{"formula": "S₇SeSnW₃", "sg": "P3m1", "case": "neutral tungsten vacancy (site 2 of 3), 36-atom cell, from the pure elements", "xc": "rVV10", "ΔE_f [eV]": 4.45}
{"formula": "ZrTiO4", "sg": "I41md", "case": "neutral Zr vacancy, 36-atom cell, from the pure elements", "xc": "MS2", "remark": "doubtful: it includes the strain energy of another functional's geometry", "ΔE_f [eV]": 16.71}
{"formula": "Ag₅Pd₆Sn", "sg": "P2/m", "case": "neutral palladium vacancy (next to 6 Ag, 4 Pd and 2 Sn), 24-atom cell", "xc": "r2SCAN", "N(E) within ~0.4 eV of E_F [states/eV per atom]": 0.275}
{"formula": "SrZn2", "case": "(10-11) film, about 14 Å thick, with Ba for the outermost Sr", "xc": "PBEsol", "average nearest-neighbor distance ⟨d_NN⟩ [Å]": 2.792, "vertical distance between the top and bottom atoms [Å]": 12.26, "nearest-neighbour distance from a substitution site to the rest of the slab [Å]": 3.299}
{"formula": "Al₆Ir₅Rh", "sg": "Cmmm", "xc": "MS0", "N(E) within ~0.4 eV of E_F [states/eV per atom]": 0.309}
{"formula": "PbCdSnTe3", "sg": "Imm2", "case": "(010) surface, 9.4 Å film", "xc": "r2SCAN", "average nearest-neighbor distance ⟨d_NN⟩ [Å]": 3.004, "slab thickness between the outermost nuclei [Å]": 6.585, "minimum interatomic distance [Å]": 2.907}
{"formula": "Pd₆ScTi", "sg": "P4/mmm", "case": "cobalt replacing palladium (next to 8 Pd and 4 Ti), 1 in 24", "xc": "PBEsol", "spin polarization near the Fermi level [%]": -20.27, "largest single-site spin moment (m_max) [μ_B]": 1.562}
{"formula": "B₂Ni₃Pt₂", "sg": "C2/m", "case": "neutral nickel vacancy (4-fold site), 35-atom cell", "xc": "r2SCAN", "mean radial displacement of the defect's first coordination shell (positive outward) [Å]": 0.022, "maximum host-atom displacement [Å]": 0.245}